HSE12s run on CrAlCl₆ (R3̄, rhombohedral) finished: theoretical band gap = 3.44 eV
r2SCAN0 run on In₅AlP₆ (Pmm2, orthorhombic) finished: theoretical band gap = 2.56 eV